With DFT-PBEsol, we obtain for Hf3Ru4Zn [R-3m] (+3% (0001) biaxial strain) a D(E) averaged from about 0.2 eV below to about 0.2 eV above EF of 0.465 states/eV per atom, a total energy per atom referenced to zero strain of 29.82 meV/atom and a ⟨σ∥⟩ (tension positive) of 9.873 GPa.
With DFT-PBEsol, we obtain for CuNpOSb [P4/nmm] (shear strain of +3.6% between the [110] and [001] directions) a D(E) averaged from about 0.2 eV below to about 0.2 eV above EF of 1.519 states/eV per atom, a spin polarization around the Fermi energy of 87.62 %, a max. atomic spin moment ms of 3.434 Bohr magnetons, a total energy per atom referenced to zero strain of 3.623 meV/atom and a shear stress τ of 1.912 GPa.
Calculations on Al3GaLa2Pd4 [P-4m2] (under uniaxial strain of -2.4% in the [001] direction) with r²SCAN+SOC yield a volume per atom of 19.6 Å³/atom.
With DFT (LDA), we obtain for C6H12CuN2O8 [P-1] a max. atomic spin moment ms of 0.538 Bohr magnetons.
Calculations on Cu2InSb [P4/mmm] with DFT-PBEsol (remark: doubtful: the cell is unstable against strain in DFT) yield an elastic tensor component C11 of 87.91 GPa, an elastic tensor component C12 of 105.9 GPa, an elastic tensor component C13 of 48.06 GPa, an elastic tensor component C33 of 149.0 GPa and an elastic tensor component C44 of -6.21 GPa.
With HSE03, we obtain for AgGe2Zr [P4/nmm] a D(E) averaged from about 0.2 eV below to about 0.2 eV above EF of 0.410 states/eV per atom.
With TPSS, we obtain for Al2CuTi [P4/mmm] (using the TiPtAl2 cell parameters) a calculated bandgap of 0.00 eV.
Calculations on Au2CdLaZn2 [P-3m1] with DFT-PBEsol (remark: doubtful: it relaxed to a cell whose proportions differ from the given one's by over 8%) yield a B0 of 92 GPa.